DFT results

monoclinic ZrO2, pair made of Cl replacing O and an O-site vacancy, charge 0, spin 1/2, on the O site with 3 Zr at a mean 2.09 Å and the O site with 3 Zr at a mean 2.09 Å, about C1 symmetry, nucleus: Zr with 5 O at 2.11 to 2.34 Å and 1 Cl at 2.42 Å, with the most spin
functional: HSE
remark: hardly checked against measurements for such a metal; the orbital term is left out, and may be large; the isotropic part lacks core polarization
anisotropic component (A∥ − A_iso)/2 of the ⁹¹Zr hyperfine tensor: 12.4 MHz